DFT results

transition-state theory on HSE06-D3(BJ)//r2SCAN+rVV10 gives the reaction Ru(tmm)(CO)3 → Ru(tmm)(CO)2* + CO (Ru(tmm)(CO)3 = tricarbonyl(trimethylenemethane)ruthenium) at a full inhibitor layer of butanethiol (bound by BuSH → C4H9S* + H*; 0.8 per nm²) on HfO2 (amorphous, bare surface) (1.19 nm² periodic slab, gas held at 10 Pa) (remark: not checked against measurements; from a constrained structure, not a true saddle; one patch of a glass that a learned potential made; with estimated vibrations) a log10 of the rate constant of the reaction from the adsorbed state in s⁻¹ (250 °C) of -9.1.
transition-state theory on HSE06-D3(BJ)//r2SCAN+rVV10 gives the reaction AlHMe2 → AlC2H6* + H* (AlHMe2 = hydridodimethylaluminium) at a full inhibitor layer of (dimethylamino)trimethylsilane (bound by SiMe3(NMe2) + H* → SiC3H9* + C2H7N; 2.8 per nm²), less one molecule per cell, on amorphous SiO2 with 4.1 OH/nm² (1.45 nm² periodic slab, gas held at 10 Pa) (remark: not checked against measurements; one patch of a glass that a learned potential made; the slab has a lower form; with estimated vibrations) a log10 of the rate constant of the reaction from the adsorbed state in s⁻¹ (250 °C) of 4.9.
transition-state theory on optB88-vdW//r2SCAN+rVV10 gives the reaction Cu(hfac)2 → Cu(hfac)* + hfac* (Cu(hfac)2 = bis(hexafluoroacetylacetonato)copper) at a full inhibitor layer of aniline (bound by aniline → C6H6N* + ½ H2; 5.4 per nm²) on clean Cu(111) surface (1.48 nm² periodic slab, gas held at 10 Pa) (remark: not checked against measurements; a lower path may exist; an inhibitor lifts off the surface, over an unknown barrier; crowded by its periodic images; from a constrained structure, not a true saddle; includes a rearrangement of the surface; the inhibitors move aside, over an unknown barrier; with estimated vibrations) a log10 of the rate constant of the reaction from the adsorbed state in s⁻¹ (250 °C) of -52.8.
transition-state theory on optB88-vdW//r2SCAN+rVV10 gives the reaction RuCpEt(CO)2 → Ru(C5H5)Et(CO)* + CO* (RuCpEt(CO)2 = dicarbonyl(cyclopentadienyl)(ethyl)ruthenium) at a full inhibitor layer of acetylacetone (enol) (bound by Hacac → C5H7O2* + ½ H2; 2.5 per nm²), less one molecule per cell, on clean Ru(0001) surface (1.57 nm² periodic slab, gas held at 10 Pa) (remark: not checked against measurements; from a constrained structure, not a true saddle; the top may be a constrained point on the way into the layer; with estimated vibrations) a log10 of the rate constant of the reaction from the adsorbed state in s⁻¹ (250 °C) of 4.2.
transition-state theory on rev-vdW-DF2//r2SCAN+rVV10 predicts that the reaction Ru(tmm)(CO)3 → Ru(tmm)(CO)2* + CO* (Ru(tmm)(CO)3 = tricarbonyl(trimethylenemethane)ruthenium) at a full inhibitor layer of 1,2-ethanedithiol (bound by ethanedithiol → C2H5S2* + ½ H2; 3.4 per nm²), less one molecule per cell, on clean TiN(100) (1.78 nm² periodic slab, gas held at 10 Pa) (remark: not checked against measurements; from a constrained structure, not a true saddle; its electronic state is in doubt; the reference layer relaxed to a lower form; the top may be a constrained point on the way into the layer; with estimated vibrations) has a log10 of the rate constant of the reaction from the adsorbed state in s⁻¹ (250 °C) of 0.3.